compound; symmetry; case; theory; result
RhMoWTa; P4mm; -; optB88-vdW; energy of formation -0.10 eV/atom
La3As2P; P-3m1; -; PBEsol; lowest optical phonon at the zone centre (negative if imaginary) 83.96 cm⁻¹
BeHF; I2_12_12_1; biaxial ε∥ = -2%, (100) plane; r2SCAN; "lattice constant a 4.061 Å; lattice constant b 4.420 Å; lattice constant c 6.663 Å; density 1.612 g/cm³; mean distance to the nearest neighbour 1.471 Å; shortest distance from F to its first shell of neighbours 1.544 Å"
Cu3NaO2; P2; -; N12; energy of formation -0.59 eV/atom
Sr2Si2AsP3; C2; -; HSE06; volume 23.5 Å³/atom
MgSc2Se4; R3m; -; HSE06; volume 26.2 Å³/atom
PdBaGe3; I4mm; -; PBEsol; density of states within about 0.2 eV of the Fermi level 0.382 states/eV per atom
Al5TaTi2; Pmmm; -; MACE-MPA-0 (machine-learned potential); lowest optical phonon at the zone centre (negative if imaginary) 124.7 cm⁻¹